{"compound": "amorphous InGaZnO4 (a-InGaZnO4)", "system": "O atom (bonded to 2 Ga and 1 Zn; 3.16 Å from the defect) at an O vacancy (charge +2; the missing O was bonded to 1 Ga and 2 Zn; nearest metals Zn at 2.6 Å, Zn at 2.8 Å, Zn at 2.9 Å, Ga at 2.9 Å and Ga at 3.5 Å)", "method": "HSE06 on r2SCAN geometries", "remark": "such values missed their lab check; a learned potential made the glass", "¹⁷O quadrupolar coupling constant C_Q [MHz]": 6.03}